First-principles data

transition-state theory on r2SCAN+rVV10 run on dried amorphous SiO2 surface exposing strained Si sites (free OH density 1.4 nm⁻²), reaction Ge2H6 → Ge2H5* + H* (with the H going to the surface's O, opening one of the surface's Si-O bonds), 1.45 nm² cell, gas at 10 Pa (remark: this method missed its lab check on sticking probabilities; one patch of a glass that a learned potential made; the slab has a lower form) finished: Arrhenius activation energy of the reaction from the adsorbed state (250 °C) = 1.27 eV, log10 of the prefactor of the reaction from the adsorbed state in s⁻¹ (250 °C) = 12.8, log10 of the rate constant of the reaction from the adsorbed state in s⁻¹ (250 °C) = 0.6, log10 of the reverse rate constant in s⁻¹ (250 °C) = -5.6, log10 of the reaction probability per collision (250 °C) = -11.4
HSE06 on r2SCAN geometries run on amorphous InGaZnO4 (a-InGaZnO4), O atom (bonded to 1 In, 1 Ga and 1 Zn; 3.46 Å from the defect) at interstitial H (charge +1; as a hydroxyl; nearest metals Ga at 2.4 Å, Ga at 2.5 Å, In at 2.5 Å, In at 2.6 Å and Zn at 3.3 Å) (remark: such values missed their lab check; a learned potential made the glass) finished: quadrupole coupling C_Q of ¹⁷O = 6.16 MHz